DFT results

formula; space group; system; observed; theory; calculated bandgap energy [eV]
KNaTiF6; P312; +3% biaxial strain in the (10-10) plane; -; DD-RSH-CAM; 12.6
SnTiS₂Se₂; P3m1; at 8 GPa; -; rMS-RPBEl; 0.0
Al₆P₃As₂Sb; Pmm2; on the lattice of Ga6P3As2Sb; -; HSE; 1.4
CoIn; Pm3̄m; on the lattice of RhIn; -; WC; 0.0
HfZr₂N₃; P6̄m2; -; -; DFT-LDA; 0.0
SiGe; P-6m2; -; Si0.5Ge0.5 (alloy, amorphous): optical gap = 1.43 eV (film, hydrogenated a-Si,Ge:H, about 50 at.% Ge, magnetron sputtered, Tauc plot); GW (G0W0 from HSE06); 1.1
L10 NiPd; P4/mmm; -; -; TPSS; 0.0
V₂MoFe; Fm3̄m; -; -; WC; 0.0
TaIr; Pnma; -; -; HSE12s+SOC; 0.0
Zr₂CSi; Pmn2₁; -; -; HSE; 0.0
VW₃CN₃; P6̄m2; -; -; r²SCAN; 0.0
Hf₃S₃SeTe₂; P31m; +2.25% shear strain between [11-20] and [0001]; -; HSE06+D3(BJ); 0.5
SrZnCdF₆; P312; -; -; mBEEF; 5.0
SrGeV₂O₈; C2/m; -; -; DSH; 6.4
TiAuZnSi; Pmmm; -; -; GGA-PBEsol; 0.0
InAlPSb; Pmm2; -3% biaxial strain in the (001) plane, other dimensions held; -; r²SCAN; 0.6
shirokshinite (KNaMg₂Si₄O₁₀F₂); -; -; -; TASK; 8.4
LaMn₂Ge₂; Fmmm; -; -; HSE; 0.0
Ta₈Al₂SiGe; P422; -; -; WC; 0.0
In₂BaCl₂Br₂; C2/m; on the lattice of In2PbCl2Br2; -; M08-HX; 4.8
ferroelectric LiTaO3; R3c; -; band gap = 4.7 eV; HSE06@PBE; 5.7
BaScP; P4/nmm; -; -; HSE; 0.0
Sc₂InAlN₄; R3̄m; +1.5% biaxial strain in the (0001) plane; -; HSE; 2.5
Zn₅S₄Te; R3m; at 1.5 GPa; -; WC; 0.2
Mg₂CdZn₃Te₆; P3m1; +1.6% biaxial strain in the (0001) plane; -; evGW0@r2SCAN; 2.4
cobalt monoboride; P6₃/mmc; on the lattice of IrB; unstrained CoB (Pnma): band gap = 0 eV (a metal, no gap); HSE12s; 0.0
Na₂In₂OSe₃; C2; -; -; HSE; 2.2
Ti₃TaC₂; R3̄m; -; -; HSE; 0.0
CdZn2S2Se; C222; +1.5% biaxial strain in the (001) plane; -; GLLB-SC; 1.5
CoNi3Cu2Sn2; Fmmm; -; -; HISS; 0.0
scheelite strontium tungsten oxide; -; +1.6% uniaxial strain along [110], other dimensions held; -; HSE; 6.0
YGa₂Si₂; C2/m; -; -; HSE; 0.0